Calculated properties

[rev-vdW-DF2] α-cristobalite SiO2(101) with 4.9 single silanols per nm², band of the Si-O stretch of O bonded to Ru and Si (one mode per cell) at the reacting site before the step O-Ru(C5H5)* + H2O + H2O → O-Ru(OH)* + CpH + H2O (earlier: RuCp2 binds at O-H and loses Cp as CpH), 1.6 nm² cell (remark: not checked against measurements): IR intensity per cell with the field normal to the surface = 230 km/mol